DFT results

At the HSE level, SC16 GaAs (Pa-3) (+2% uniaxial strain along [110], other dimensions held) shows a strain energy E_s of 3.359 meV per atom and a uniaxial normal stress (compression negative) of 2.522 GPa.
According to rev-vdW-DF2, MoW3Te8 (Imm2) (+2% biaxial strain in the (010) plane, other dimensions held) (remark: doubtful: two programs disagree under rev-vdW-DF2) has a strain energy E_s of 9.458 meV per atom.
According to GGA-PBEsol, SrCF (C2/m) (biaxial ε_∥ = -1.5%, (001) plane) has a strain energy E_s of 2.775 meV per atom and an average in-plane stress (tensile positive) of -1.572 GPa.
According to GGA-PBEsol, ordered Hg0.8Zn0.2Se0.2Te0.8 (R3m) (ε_[0001] = -1%, uniaxial) has a strain energy E_s of 0.601 meV per atom and a uniaxial normal stress (compression negative) of -0.578 GPa.
According to r²SCAN, PbCdSTe (R3m) (biaxial ε_∥ = +1.5%, (0001) plane) has a strain energy E_s of 3.026 meV per atom and an average in-plane stress (tensile positive) of 1.254 GPa.
According to SevenNet-0 (machine-learned potential), ordered Zr0.5Ti1.5Ge (Fmm2) (ε_[100] = +0.8%, uniaxial) has a strain energy E_s of 0.373 meV per atom and a uniaxial normal stress (compression negative) of 0.828 GPa.
At the r²SCAN level, InGaAlSb3 (Cm) (-3% uniaxial strain along [001]) shows a strain energy E_s of 4.611 meV per atom and a uniaxial normal stress (compression negative) of -1.535 GPa.
According to PET-OMat-S (machine-learned potential), Cu2Al3 (P-3m1) (biaxial ε_∥ = -0.8%, (10-10) plane) has a strain energy E_s of 0.915 meV per atom and an average in-plane stress (tensile positive) of -1.190 GPa.
According to PET-OMat-S (machine-learned potential), ZrIrCo (Imma) (-1% biaxial strain in the (010) plane) has a strain energy E_s of 3.555 meV per atom and an average in-plane stress (tensile positive) of -3.802 GPa.
At the r²SCAN level, CaPdPO6 (P312) (biaxial ε_∥ = -3.6%, (0001) plane) shows a strain energy E_s of 35.38 meV per atom and an average in-plane stress (tensile positive) of -14.20 GPa.
At the r²SCAN level, MgCdGe (F-43m) (ε_[111] = +0.75%, uniaxial) shows a strain energy E_s of 0.356 meV per atom and a uniaxial normal stress (compression negative) of 0.693 GPa.
At the r²SCAN level, ordered Sn0.2Ge0.8Se (C2/m) (ε_[100] = +0.5%, uniaxial) shows a strain energy E_s of 0.116 meV per atom and a uniaxial normal stress (compression negative) of 0.385 GPa.